Hg₂CdZnS₃Se [Pmm2, orthorhombic] was studied in PBEsol+D3(BJ) (remark: doubtful: it includes the strain energy of another functional's geometry), where its energy of mixing from Cd2Hg2S3Se and Zn2Hg2S3Se in the Pmm2 structure equals 2.220 meV/atom.